reaction intermediate of WHCl4 + BH3 → WH2Cl3 + BH2Cl (ligand exchange, gas phase), doublet, with both the old and the new bonds, off the path by ωB97X-V -> r(B–Cl) for the bond made in the reaction 1.94 Å, Mayer bond order for the boron–chlorine bond established in the course of the reaction 0.73
the gas-phase abstraction BCl3 + GeH3 → BCl2 + GeH3Cl by ωB97X-D3(BJ) -> d(B-Cl) for the reacting bond of reactant 1 1.74 Å, Mayer bond order of the reacting B-Cl bond in the first reactant 1.33, Hirshfeld partial charge on the B atom of the first reactant 0.16 e